Relaxed structures from a DFT study of interstitial H near the interface of orthorhombic Hf0.5Zr0.5O2(100) on amorphous Al2O3

They can include metastable forms and reference structures, such as a clean host or a free molecule. Learned potentials proposed many of the starting structures, and made any amorphous part.

A periodic cell (Al54HHf25O181Zr25, net moment 1 μB), relaxed in HSE06:
286
Lattice="11.3069 0 0 0.0483 11.343 0 0 0 24.4208" pbc="T T T"
O 7.054 3.903 0.027
O 6.184 1.563 0.114
O 8.56 6.059 0.147
O 3.435 8.205 0.104
O 4.406 10.782 0.113
O 1.364 3.423 0.193
O 4.657 4.495 0.208
O 5.834 7.189 0.207
H 7.197 9.256 0.233
O 8.895 2.143 0.447
O 10.09 10.133 0.364
O 11.053 6.478 0.499
O 1.779 10.995 0.525
Zr 4.107 6.428 1.044
Zr 6.212 11.162 1.146
Zr 1.867 1.668 1.165
Zr 8.804 4.224 1.15
Zr 11.062 8.326 1.243
Hf 1.024 5.088 1.423
Hf 5.517 3.037 1.492
Hf 7.49 7.165 1.502
Hf 3.188 9.732 1.478
Hf 9.824 0.623 1.569
O 3.748 1.823 1.813
O 8.128 10.97 1.982
O 10.592 4.05 2.074
O 1.489 8.617 2.092
O 5.914 5.994 2.185
O 9.393 7.943 2.4
O 0.371 1.153 2.513
O 2.752 5.657 2.526
O 7.282 3.39 2.571
O 4.95 10.254 2.568
O 3.834 7.987 2.721
O 5.986 1.246 2.829
O 1.579 3.417 2.794
O 8.322 5.677 2.79
O 10.514 10.289 2.872
O 0.331 6.435 3.085
O 7.022 8.54 3.055
O 2.572 10.977 3.138
O 9.36 1.79 3.221
O 4.834 3.91 3.246
Zr 8.735 9.659 3.676
Zr 4.265 0.644 3.814
Zr 11.107 2.9 3.793
Zr 2.078 7.431 3.793
Zr 6.544 5.109 3.883
Hf 7.537 1.833 4.123
Hf 3.031 4.102 4.125
Hf 9.838 6.375 4.08
Hf 5.278 8.658 4.117
Hf 0.752 10.906 4.124
O 3.129 2.051 4.662
O 9.976 4.348 4.672
O 5.411 6.616 4.677
O 0.928 8.866 4.664
O 7.692 11.108 4.654
O 0.116 1.299 5.149
O 2.383 5.84 5.131
O 9.181 8.109 5.079
O 6.912 3.526 5.204
O 4.651 10.396 5.171
O 5.779 1.288 5.441
O 1.28 3.564 5.423
O 8.069 5.83 5.385
O 3.532 8.128 5.384
O 10.359 10.375 5.463
O 8.824 2.032 5.85
O 4.328 4.311 5.849
O 11.098 6.579 5.808
O 6.597 8.854 5.795
O 2.072 11.109 5.846
Zr 1.915 1.803 6.435
Zr 8.723 4.088 6.43
Zr 4.205 6.366 6.418
Zr 10.982 8.634 6.41
Zr 6.485 10.894 6.427
Hf 0.931 5.155 6.738
Hf 7.744 7.423 6.719
Hf 9.957 0.614 6.75
Hf 5.463 2.879 6.776
Hf 3.226 9.705 6.766
O 3.749 1.735 7.329
O 10.553 3.997 7.319
O 6.056 6.266 7.254
O 1.507 8.596 7.311
O 8.29 10.834 7.337
O 2.71 5.674 7.71
O 0.432 1.115 7.754
O 7.241 3.416 7.777
O 9.504 7.954 7.764
O 5.028 10.205 7.821
O 8.427 5.679 7.994
O 3.877 7.959 8.01
O 6.113 1.159 8.079
O 1.583 3.4 8.072
O 10.621 10.204 8.053
O 7.152 8.527 8.447
O 9.388 1.776 8.501
O 4.884 3.996 8.506
O 0.366 6.304 8.458
O 2.672 10.816 8.512
Zr 6.616 5.157 9.028
Zr 2.112 7.381 9.021
Zr 4.372 0.576 9.078
Zr 11.088 2.862 9.072
Zr 8.828 9.707 9.102
Hf 0.806 10.812 9.317
Hf 7.594 1.846 9.448
Hf 3.084 3.999 9.385
Hf 9.872 6.385 9.365
Hf 5.376 8.578 9.42
O 5.375 6.537 9.834
O 0.94 8.809 9.936
O 3.193 1.971 9.96
O 10.059 4.365 10.005
O 7.716 11.171 9.998
O 2.448 5.733 10.248
O 0.193 1.192 10.318
O 7.01 3.589 10.368
O 9.301 8.11 10.422
O 4.743 10.331 10.523
O 8.061 5.881 10.553
O 10.31 10.424 10.643
O 1.302 3.479 10.737
O 3.529 8.059 10.673
O 5.734 1.337 10.755
O 6.787 8.896 11.004
O 8.887 2.023 11.178
O 4.357 4.235 11.246
O 11.122 6.604 11.186
O 2.115 10.928 11.204
Zr 1.871 1.555 11.548
Zr 4.105 6.278 11.646
Zr 8.617 4.16 11.673
Zr 11.063 8.746 11.663
Zr 6.514 10.855 11.736
Hf 0.802 5.053 11.913
Hf 7.876 7.415 11.973
Hf 3.393 9.539 12.129
Hf 10 0.602 12.187
Hf 5.331 2.738 12.244
O 5.906 6.834 12.345
O 10.448 4.113 12.662
O 2.364 5.935 12.736
O 8.448 10.664 12.71
O 3.42 1.968 12.771
O 1.51 8.532 12.797
O 0.382 1.624 12.941
O 7.101 3.387 12.986
O 8.314 5.704 13.104
O 9.684 8.07 13.133
O 11.123 10.345 13.113
O 5.201 9.813 13.183
O 6.153 0.922 13.251
O 3.829 7.709 13.446
O 7.387 8.267 13.823
O 9.418 1.953 13.912
Al 10.967 2.963 13.94
O 1.38 3.872 13.877
Al 5.641 7.766 13.913
O 2.877 10.431 13.915
Al 2.127 7.153 14.061
Al 8.684 9.499 14.089
Al 2.897 2.904 14.19
O 4.43 3.78 14.158
Al 1.207 9.903 14.198
Al 7.904 2.699 14.379
O 0.331 6.351 14.475
Al 10.198 7.345 14.747
Al 7.704 5.714 14.766
O 5.948 6.058 14.789
Al 6.416 0.338 14.887
Al 4.234 9.93 15.013
Al 4.508 5.146 15.237
O 1.594 8.412 15.294
O 7.803 10.557 15.269
O 8.134 4.112 15.418
Al 0.997 4.936 15.402
O 2.789 5.791 15.361
O 10.059 9.047 15.388
O 5.302 8.512 15.501
O 6.97 1.837 15.556
O 2.328 2.13 15.557
O 10.851 3.818 15.574
O 0.794 10.97 15.631
O 8.932 6.598 15.721
O 5.073 11.301 15.821
Al 1.656 0.91 16.5
O 3.269 9.899 16.536
Al 9.426 3.91 16.637
Al 11.037 9.953 16.578
O 4.484 4.887 16.996
Al 6.16 8.13 17.009
Al 2.227 8.618 16.951
Al 8.234 10.289 16.964
O 1.198 5.196 17.221
Al 7.317 2.001 17.258
O 9.079 2.283 17.301
O 7.884 8.615 17.33
O 6.686 6.434 17.396
O 9.837 10.883 17.428
Al 2.942 5.646 17.495
Al 4.35 10.969 17.507
O 7.302 0.274 17.75
O 0.471 1.397 17.739
Al 8.594 6.825 17.685
O 2.799 0.628 17.831
O 3.1 7.367 17.783
O 0.745 9.172 17.8
O 9.125 5.017 17.938
O 6.461 3.238 18.044
Al 5.955 4.907 18.018
O 5.375 9.386 17.959
Al 10.121 1.156 18.238
O 10.384 7.149 18.176
Al 0.215 5.828 18.567
O 5.066 0.279 19.007
Al 1.655 1.1 19.145
O 3.131 5.344 19.314
Al 0.043 8.315 19.253
Al 6.904 0.053 19.458
O 1.212 6.982 19.484
O 8.124 6.642 19.581
Al 5.021 9.165 19.643
O 10.233 2.084 19.789
O 1.694 2.846 19.753
O 10.886 4.729 19.791
O 5.966 5.005 19.789
Al 3.066 7.23 19.775
Al 9.067 5.058 19.914
O 4.994 7.437 19.917
O 3.238 9.195 19.863
O 0.555 11.184 19.911
O 8.828 0.139 19.962
O 9.805 8.886 20.06
O 6.836 1.566 20.334
O 4.463 2.847 20.294
O 8.166 3.622 20.294
Al 3.061 3.89 20.26
Al 4.433 1.093 20.422
Al 0.099 3.19 20.415
Al 6.327 3.33 20.377
O 6.404 10.017 20.415
O 2.759 0.554 20.485
Al 8.625 1.908 20.634
Al 6.375 6.542 20.578
Al 10.309 10.556 20.607
Al 2.047 10.254 20.707
O 0.78 8.971 20.925
Al 8.911 7.582 21.021
O 9.29 5.893 21.588
O 7.289 7.866 21.556
O 2.948 7.222 21.813
O 4.916 0.359 21.996
O 2.497 4.327 21.952
O 0.22 2.778 22.134
Al 6.164 10.388 22.118
O 6.267 3.263 22.235
O 5.902 6.035 22.322
O 8.785 1.996 22.395
Al 0.199 8.142 22.352
O 2.689 10.143 22.424
O 10.411 10.675 22.372
O 0.387 6.386 22.462
O 9.732 8.169 22.614
O 5.226 8.944 22.585
Al 2.069 5.942 22.653
Al 3.508 8.596 22.812
Al 1.774 3.023 22.944
Al 3.56 0.166 23.137
Al 6.411 7.646 23.052
O 7.562 10.733 23.076
Al 5.866 4.598 23.298
Al 10.008 5.9 23.28
Al 9.04 9.743 23.323
O 2.686 1.634 23.429
Al 10.196 2.443 23.409
Al 7.369 2.366 23.451
O 10.018 4.176 23.811
O 0.7 8.92 23.82
Al 0.299 10.717 23.829
O 7.811 8.555 24.235
O 11.141 1.131 24.28
O 2.374 5.84 24.381

A periodic cell (Al54HHf25O181Zr25, net moment 1 μB), relaxed in HSE06:
286
Lattice="11.3069 0 0 0.0483 11.343 0 0 0 24.4208" pbc="T T T"
O 6.149 1.653 0.045
O 7.114 3.976 0.032
O 7.755 8.534 0.019
O 3.6 8.175 0.125
O 4.418 10.8 0.124
O 1.377 3.394 0.178
O 4.7 4.516 0.213
O 8.648 6.07 0.191
H 7.112 9.249 0.42
O 10.08 10.068 0.37
O 8.972 2.173 0.499
O 11.14 6.469 0.51
O 1.774 10.984 0.539
Zr 6.288 11.204 1.047
Zr 1.894 1.635 1.147
Zr 4.136 6.396 1.057
Zr 8.865 4.203 1.153
Zr 11.085 8.32 1.232
Hf 1.068 5.068 1.422
Hf 5.522 3.06 1.456
Hf 7.552 7.109 1.55
Hf 3.225 9.734 1.48
Hf 9.841 0.6 1.552
O 3.764 1.835 1.805
O 8.143 10.964 1.99
O 10.639 4.067 2.092
O 1.52 8.602 2.08
O 5.91 6.111 2.228
O 9.436 7.897 2.432
O 0.386 1.147 2.497
O 2.788 5.65 2.52
O 5.001 10.255 2.549
O 7.286 3.405 2.558
O 3.85 7.995 2.736
O 6.013 1.253 2.776
O 1.612 3.404 2.796
O 8.34 5.646 2.819
O 10.537 10.273 2.872
O 0.374 6.409 3.108
O 7.064 8.529 3.062
O 2.603 10.974 3.128
O 9.383 1.786 3.215
O 4.855 3.942 3.23
Zr 8.755 9.654 3.679
Zr 4.31 0.641 3.775
Zr 11.133 2.892 3.785
Zr 2.098 7.43 3.791
Zr 6.55 5.104 3.894
Hf 7.553 1.834 4.091
Hf 3.054 4.091 4.123
Hf 9.876 6.368 4.088
Hf 5.305 8.665 4.099
Hf 0.775 10.901 4.111
O 7.714 11.109 4.647
O 3.165 2.042 4.658
O 10.005 4.339 4.68
O 5.442 6.623 4.699
O 0.946 8.864 4.66
O 0.141 1.291 5.139
O 2.409 5.833 5.13
O 9.204 8.104 5.089
O 6.934 3.521 5.193
O 4.673 10.397 5.159
O 5.8 1.29 5.412
O 1.303 3.556 5.423
O 8.087 5.824 5.392
O 3.553 8.129 5.386
O 10.377 10.374 5.457
O 8.841 2.03 5.839
O 4.359 4.313 5.841
O 11.122 6.579 5.815
O 6.622 8.861 5.793
O 2.085 11.101 5.841
Zr 1.936 1.792 6.421
Zr 8.743 4.082 6.423
Zr 4.221 6.37 6.412
Zr 10.998 8.636 6.407
Zr 6.502 10.897 6.41
Hf 9.971 0.615 6.738
Hf 0.953 5.149 6.734
Hf 7.759 7.423 6.713
Hf 5.483 2.874 6.761
Hf 3.246 9.703 6.755
O 3.768 1.732 7.323
O 10.571 3.998 7.32
O 6.07 6.273 7.26
O 1.522 8.597 7.31
O 8.306 10.835 7.332
O 0.446 1.116 7.747
O 2.725 5.672 7.711
O 7.253 3.417 7.767
O 9.518 7.956 7.766
O 5.042 10.206 7.816
O 8.441 5.677 7.995
O 3.889 7.961 8.01
O 10.635 10.205 8.049
O 6.131 1.157 8.061
O 1.6 3.397 8.067
O 9.401 1.781 8.493
O 4.897 3.992 8.498
O 0.379 6.302 8.458
O 7.165 8.527 8.45
O 2.685 10.819 8.508
Zr 6.624 5.162 9.017
Zr 2.119 7.385 9.014
Zr 4.383 0.582 9.062
Zr 11.103 2.866 9.062
Zr 8.839 9.711 9.091
Hf 0.82 10.815 9.309
Hf 7.604 1.852 9.43
Hf 3.097 4.004 9.376
Hf 9.881 6.392 9.358
Hf 5.384 8.579 9.411
O 5.38 6.54 9.835
O 0.944 8.813 9.933
O 3.202 1.972 9.959
O 10.075 4.372 10.008
O 7.724 11.176 9.992
O 2.454 5.735 10.245
O 0.198 1.194 10.312
O 7.029 3.595 10.351
O 9.305 8.117 10.422
O 4.747 10.335 10.523
O 8.068 5.888 10.55
O 10.312 10.432 10.643
O 5.742 1.348 10.73
O 1.309 3.481 10.731
O 3.531 8.063 10.671
O 6.791 8.902 11.006
O 8.894 2.028 11.173
O 4.365 4.24 11.236
O 11.125 6.617 11.183
O 2.115 10.928 11.203
Zr 1.872 1.559 11.54
Zr 4.102 6.28 11.642
Zr 8.623 4.162 11.659
Zr 11.063 8.756 11.657
Zr 6.518 10.862 11.709
Hf 0.797 5.059 11.896
Hf 7.876 7.419 11.966
Hf 3.391 9.541 12.123
Hf 10.007 0.614 12.183
Hf 5.321 2.734 12.232
O 5.902 6.849 12.342
O 10.449 4.13 12.662
O 2.352 5.934 12.734
O 8.44 10.684 12.72
O 3.409 1.979 12.772
O 1.506 8.541 12.796
O 0.383 1.645 12.938
O 7.095 3.383 12.968
O 8.313 5.71 13.1
O 9.679 8.088 13.134
O 11.118 10.356 13.12
O 6.105 0.91 13.221
O 5.207 9.79 13.193
O 3.816 7.708 13.438
O 7.392 8.256 13.835
O 9.424 1.977 13.91
Al 10.962 2.986 13.948
O 1.364 3.878 13.912
Al 5.629 7.806 13.893
O 2.874 10.44 13.91
O 4.407 3.805 14.137
Al 2.11 7.165 14.052
Al 8.678 9.507 14.086
Al 2.885 2.908 14.194
Al 1.202 9.915 14.199
Al 7.912 2.725 14.364
O 0.313 6.376 14.473
Al 7.681 5.745 14.747
Al 10.181 7.359 14.743
Al 6.404 0.321 14.847
O 5.929 6.083 14.792
Al 4.219 9.941 15.013
Al 4.471 5.18 15.199
O 1.585 8.426 15.294
O 7.785 10.545 15.276
O 8.088 4.141 15.414
Al 0.967 4.966 15.405
O 2.756 5.819 15.355
O 10.039 9.054 15.407
O 7.003 1.803 15.5
O 5.28 8.522 15.497
O 2.344 2.108 15.559
O 10.805 3.874 15.587
O 0.783 10.974 15.644
O 8.923 6.6 15.734
O 5.07 11.313 15.812
Al 1.667 0.9 16.51
O 3.251 9.921 16.535
Al 9.368 3.988 16.649
Al 11.026 9.959 16.592
O 4.446 4.89 16.95
Al 6.131 8.145 17
Al 2.217 8.629 16.952
Al 8.222 10.297 16.969
Al 7.334 1.978 17.194
O 1.171 5.221 17.226
O 9.084 2.325 17.264
O 7.867 8.622 17.336
O 6.654 6.455 17.426
O 9.826 10.902 17.449
Al 2.923 5.652 17.487
Al 4.347 10.991 17.497
Al 8.564 6.87 17.674
O 7.316 0.289 17.77
O 0.483 1.39 17.75
O 3.089 7.371 17.78
O 0.723 9.157 17.811
O 2.794 0.624 17.853
O 6.448 3.213 17.895
Al 5.945 4.85 17.895
O 5.36 9.412 17.936
O 8.988 5.068 17.984
Al 10.124 1.209 18.181
O 10.337 7.135 18.259
Al 0.217 5.836 18.599
O 5.06 0.291 19.005
Al 1.651 1.073 19.174
O 3.104 5.333 19.308
Al 0.053 8.325 19.303
Al 6.886 0.09 19.481
O 1.214 6.982 19.495
Al 4.996 9.213 19.618
O 5.857 4.934 19.656
O 7.994 6.781 19.714
O 10.173 2.075 19.767
O 1.663 2.825 19.756
O 10.844 4.705 19.767
Al 3.056 7.234 19.765
O 3.221 9.188 19.842
O 4.993 7.474 19.873
Al 9.036 5.112 19.952
O 0.535 11.174 19.972
O 8.736 0.143 20.068
O 9.841 8.896 20.119
O 4.436 2.826 20.322
O 8.111 3.675 20.302
Al 3.037 3.868 20.253
Al 6.312 6.448 20.321
O 6.781 1.62 20.371
Al 0.062 3.169 20.406
O 6.382 10.022 20.389
O 2.766 0.53 20.509
Al 4.447 1.071 20.451
Al 6.26 3.372 20.453
Al 8.576 1.947 20.643
Al 10.249 10.586 20.64
Al 2.058 10.229 20.747
O 0.832 8.928 20.97
Al 8.937 7.671 21.128
O 9.317 5.961 21.57
O 3.038 7.169 21.822
O 2.498 4.278 21.946
O 4.984 0.304 21.99
O 7.744 8.655 21.988
O 0.186 2.744 22.118
O 6.379 6.225 22.062
Al 6.299 10.311 22.142
O 6.206 3.54 22.262
O 8.706 2.064 22.412
O 0.476 6.331 22.449
Al 0.302 8.091 22.409
O 2.782 10.089 22.421
O 10.308 10.571 22.395
O 5.306 8.883 22.591
Al 2.136 5.887 22.656
O 9.89 7.984 22.843
Al 3.595 8.552 22.822
Al 1.754 2.972 22.925
Al 6.599 7.73 23.036
Al 3.614 0.145 23.115
Al 10.07 5.975 23.297
Al 8.917 9.606 23.313
O 2.686 1.59 23.397
Al 7.243 2.515 23.362
Al 10.161 2.451 23.424
Al 6.041 4.978 23.403
O 7.446 10.795 23.402
O 10.045 4.204 23.791
O 0.808 8.93 23.836
Al 0.252 10.675 23.834
O 11.12 1.087 24.231
O 2.427 5.824 24.383
O 5.962 6.721 24.351

A periodic cell (Al54HHf25O181Zr25, charge -1), relaxed in HSE06:
286
Lattice="11.3069 0 0 0.0483 11.343 0 0 0 24.4208" pbc="T T T"
O 7.044 4.009 0.025
O 2.394 5.818 0.024
O 6.201 1.605 0.096
O 3.604 8.177 0.105
O 7.594 8.658 0.102
O 4.485 10.779 0.091
O 1.365 3.374 0.181
O 8.67 6.11 0.18
O 4.649 4.444 0.445
O 10.086 10.063 0.393
O 8.988 2.189 0.515
O 11.144 6.453 0.529
O 1.805 10.985 0.529
Zr 6.416 11.118 0.935
Zr 4.151 6.357 1.037
Zr 1.917 1.632 1.14
Zr 8.842 4.251 1.11
Zr 11.105 8.301 1.214
Hf 1.079 5.056 1.438
Hf 5.559 3.027 1.501
Hf 7.549 7.189 1.491
Hf 3.245 9.72 1.453
Hf 9.871 0.613 1.552
O 3.778 1.789 1.841
O 8.158 10.951 1.962
O 10.622 4.053 2.088
O 1.531 8.6 2.078
O 5.918 6.193 2.271
O 9.467 7.921 2.435
O 0.417 1.144 2.492
O 5.083 10.214 2.459
O 7.324 3.412 2.579
O 2.806 5.644 2.563
O 6.069 1.2 2.729
O 3.851 8.008 2.74
O 1.624 3.4 2.799
O 8.361 5.672 2.799
O 10.552 10.3 2.883
O 0.388 6.398 3.117
O 7.103 8.547 3.096
O 2.646 10.932 3.13
O 9.4 1.758 3.228
O 4.904 3.918 3.285
Zr 4.341 0.631 3.719
Zr 8.792 9.65 3.694
Zr 11.135 2.895 3.769
Zr 2.118 7.422 3.785
Zr 6.591 5.131 3.865
Hf 7.564 1.843 4.088
Hf 3.078 4.088 4.122
Hf 9.881 6.369 4.067
Hf 5.33 8.644 4.077
Hf 0.803 10.894 4.103
O 3.188 2.017 4.645
O 7.743 11.115 4.644
O 10.014 4.338 4.682
O 5.459 6.619 4.73
O 0.958 8.859 4.662
O 0.16 1.285 5.131
O 2.42 5.831 5.148
O 9.224 8.104 5.093
O 4.703 10.385 5.118
O 6.95 3.537 5.206
O 5.818 1.296 5.39
O 1.321 3.551 5.419
O 8.104 5.833 5.388
O 3.564 8.124 5.389
O 10.395 10.369 5.458
O 8.856 2.034 5.84
O 11.131 6.574 5.819
O 6.638 8.862 5.803
O 2.102 11.093 5.842
O 4.344 4.302 5.871
Zr 1.958 1.789 6.402
Zr 8.753 4.088 6.415
Zr 4.232 6.366 6.414
Zr 11.017 8.627 6.401
Zr 6.518 10.896 6.386
Hf 9.989 0.615 6.727
Hf 0.969 5.147 6.727
Hf 7.77 7.424 6.712
Hf 3.266 9.697 6.74
Hf 5.501 2.875 6.751
O 3.785 1.725 7.318
O 10.585 3.995 7.32
O 6.085 6.271 7.272
O 1.539 8.595 7.312
O 8.319 10.834 7.327
O 0.462 1.117 7.74
O 2.735 5.671 7.725
O 7.269 3.416 7.774
O 9.528 7.958 7.768
O 5.054 10.21 7.799
O 8.455 5.676 7.996
O 3.904 7.96 8.012
O 10.65 10.206 8.047
O 6.146 1.157 8.052
O 1.616 3.395 8.065
O 9.415 1.775 8.495
O 4.913 3.987 8.505
O 0.389 6.305 8.46
O 7.177 8.527 8.457
O 2.699 10.815 8.507
Zr 4.393 0.584 9.048
Zr 6.634 5.162 9.017
Zr 2.129 7.387 9.013
Zr 11.115 2.867 9.052
Zr 8.853 9.717 9.082
Hf 0.834 10.819 9.301
Hf 7.615 1.855 9.423
Hf 3.107 4.009 9.369
Hf 9.891 6.395 9.355
Hf 5.395 8.579 9.407
O 5.388 6.541 9.84
O 0.952 8.816 9.934
O 3.214 1.974 9.956
O 10.087 4.373 10.01
O 7.731 11.177 9.989
O 2.462 5.737 10.249
O 0.211 1.195 10.308
O 7.038 3.594 10.356
O 9.311 8.121 10.421
O 4.757 10.336 10.514
O 8.077 5.889 10.552
O 10.32 10.437 10.64
O 5.751 1.35 10.729
O 1.32 3.484 10.728
O 3.537 8.066 10.67
O 6.794 8.903 11.012
O 8.904 2.031 11.173
O 4.373 4.244 11.242
O 11.131 6.62 11.184
O 2.127 10.933 11.201
Zr 1.883 1.564 11.535
Zr 4.107 6.283 11.643
Zr 8.63 4.165 11.659
Zr 11.068 8.761 11.653
Zr 6.524 10.864 11.706
Hf 0.803 5.06 11.893
Hf 7.882 7.422 11.966
Hf 3.397 9.544 12.119
Hf 10.017 0.618 12.177
Hf 5.331 2.735 12.228
O 5.908 6.849 12.345
O 10.454 4.134 12.665
O 2.353 5.941 12.731
O 8.448 10.691 12.717
O 3.416 1.989 12.774
O 1.51 8.544 12.795
O 0.39 1.654 12.933
O 7.103 3.383 12.971
O 8.313 5.713 13.103
O 9.68 8.093 13.131
O 11.127 10.361 13.113
O 6.107 0.914 13.221
O 5.207 9.798 13.185
O 3.82 7.712 13.435
O 7.391 8.267 13.831
O 9.433 1.981 13.914
O 1.367 3.887 13.914
Al 5.632 7.81 13.893
O 2.875 10.445 13.906
Al 10.97 2.992 13.953
Al 2.113 7.169 14.054
Al 8.675 9.516 14.085
Al 2.887 2.914 14.199
O 4.409 3.808 14.155
Al 1.204 9.917 14.199
Al 7.922 2.732 14.37
O 0.31 6.384 14.474
Al 10.178 7.367 14.746
Al 7.684 5.749 14.753
O 5.93 6.088 14.796
Al 6.399 0.336 14.851
Al 4.216 9.949 15.014
Al 4.469 5.188 15.213
O 2.756 5.83 15.346
O 1.587 8.432 15.294
O 7.779 10.557 15.27
O 8.101 4.147 15.416
Al 0.971 4.979 15.409
O 10.037 9.067 15.398
O 6.999 1.818 15.504
O 5.278 8.531 15.492
O 2.33 2.108 15.554
O 10.81 3.881 15.594
O 0.776 10.981 15.636
O 8.918 6.615 15.733
O 5.063 11.323 15.812
Al 1.65 0.907 16.514
O 3.242 9.931 16.531
Al 11.014 9.976 16.589
Al 9.373 3.994 16.663
O 4.438 4.914 16.967
Al 6.125 8.156 17
Al 2.207 8.643 16.96
Al 8.208 10.313 16.967
Al 7.325 2.003 17.202
O 1.172 5.243 17.226
O 9.077 2.333 17.279
O 7.858 8.639 17.33
O 6.648 6.473 17.428
O 9.809 10.91 17.442
Al 2.919 5.671 17.517
Al 4.334 10.996 17.501
Al 8.553 6.889 17.699
O 7.301 0.307 17.761
O 0.458 1.378 17.751
O 3.087 7.39 17.785
O 0.712 9.181 17.809
O 2.781 0.633 17.853
O 6.444 3.248 17.894
Al 5.935 4.884 17.924
O 5.348 9.419 17.93
O 8.982 5.085 17.986
Al 10.102 1.203 18.218
O 10.33 7.158 18.245
Al 0.211 5.861 18.597
O 5.055 0.293 19.005
Al 1.633 1.082 19.176
O 3.086 5.351 19.326
Al 11.336 8.351 19.305
Al 6.888 0.108 19.476
O 1.198 7.017 19.482
Al 4.992 9.225 19.617
O 1.649 2.831 19.729
O 10.849 4.715 19.747
O 5.856 4.972 19.684
O 8.001 6.814 19.713
O 10.162 2.114 19.774
Al 3.032 7.268 19.796
O 3.212 9.228 19.814
O 4.987 7.492 19.903
O 8.749 0.172 20.048
Al 9.044 5.139 19.959
O 0.516 11.199 19.985
O 9.817 8.914 20.119
O 6.786 1.646 20.344
O 4.427 2.835 20.288
O 8.103 3.712 20.324
Al 3.02 3.87 20.254
Al 4.437 1.083 20.443
Al 0.066 3.19 20.415
Al 6.326 6.484 20.374
O 6.404 10.02 20.363
O 2.755 0.549 20.509
Al 6.247 3.394 20.456
Al 8.57 1.981 20.651
Al 10.239 10.586 20.676
Al 2.051 10.244 20.751
O 0.798 8.964 20.972
Al 8.938 7.697 21.167
O 9.4 5.993 21.537
O 2.927 7.289 21.762
O 2.415 4.232 21.911
O 5.005 0.302 21.965
O 7.788 8.758 22.045
O 0.157 2.707 22.118
O 6.604 6.306 22.083
Al 6.334 10.287 22.12
O 6.147 3.525 22.258
O 8.669 2.079 22.425
Al 0.368 8.043 22.409
O 2.799 10.106 22.412
O 10.268 10.585 22.427
O 0.573 6.297 22.495
O 5.326 8.878 22.574
Al 2.307 5.866 22.679
H 4.307 5.578 22.775
Al 3.614 8.564 22.804
Al 1.723 2.952 22.924
O 9.928 7.966 22.867
Al 3.643 0.148 23.107
Al 6.648 7.775 23.13
Al 5.823 5.029 23.324
Al 10.121 5.984 23.28
O 2.707 1.593 23.398
Al 10.138 2.448 23.431
Al 7.204 2.565 23.364
Al 8.868 9.581 23.406
O 7.41 10.859 23.427
O 10.032 4.211 23.77
O 0.82 8.938 23.83
Al 0.236 10.666 23.822
O 11.122 1.08 24.237
O 5.953 6.705 24.375
